First-principles data

AsPSnZn (I2₁2₁2₁), (001) face, terminated by a half layer of As, with Sn beneath by r²SCAN -> outward shift δz of outer As atoms with respect to mid-slab 0.06 Å
In₇K₂Sr (Cmcm), (010) face, K₂Sr-terminated, with 2 In beneath by r²SCAN -> outward shift δz of outer Sr atoms with respect to mid-slab -0.17 Å, outward shift δz of outer K atoms with respect to mid-slab 0.29 Å
SrSn4 (Cmcm), (150) surface, ending in SrSn over 6 Sn by r²SCAN -> outward shift δz of outer Sn atoms with respect to mid-slab -0.30 Å, outward shift δz of outer Sr atoms with respect to mid-slab 0.10 Å
B₃Mo (R3̄m), (011̄2) face, terminated by a half layer of B, with MoB₂ beneath by r²SCAN -> outward shift δz of outer B atoms with respect to mid-slab -0.07 Å